compound  symmetry  method  shear elastic modulus [GPa]  Young's modulus [GPa]
tetragonal vanadium oxide (V$_{2}$O$_{5}$)  P4/nmm, no. 129  r2SCAN+U  29  73
tetragonal cesium iridium copper phosphide (Cs$_{2}$Ir$_{2}$Cu$_{4}$P$_{5}$)  I4/mmm, no. 139  PBEsol  38  95